DFT results

crystal	space group	theory	mean distance between the Tl site and its first-shell neighbors [angstrom]
Tl₂LiAgThO₄	Cm	HSE06	2.484